## hcp Al (P63/mmc), started as hcp
PBE results
volumetric mass density: 2.689 g/cm³
mean nearest-neighbour (NN) spacing: 2.859 Å
lattice constant a: 2.859 Å
c: 4.707 Å
shortest interatomic distance involving Al: 2.859 Å
expt.: Al (phase not stated): density = 2.7 g/cm³ (4.2 K, 99.7% purity)

## Sr2SnTiO6 (I4/m)
PBE results
volumetric mass density: 5.602 g/cm³
mean nearest-neighbour (NN) spacing: 2.117 Å
lattice constant a: 5.655 Å
c: 8.117 Å
⟨d⟩ from the Sn site to its 6 NNs: 2.078 Å

## rhombohedral LiSbS₃ (No. 161)
PBE results
volumetric mass density: 3.612 g/cm³
mean nearest-neighbour (NN) spacing: 2.505 Å
lattice constant a: 6.440 Å
c: 17.27 Å
⟨d⟩ from the Sb site to its 3 NNs: 2.493 Å

## MgSnO3 (I4/mcm)
PBEsol results
volumetric mass density: 5.352 g/cm³
mean nearest-neighbour (NN) spacing: 2.076 Å
lattice constant a: 5.496 Å
c: 7.849 Å
⟨d⟩ from the Sn site to its 6 NNs: 2.030 Å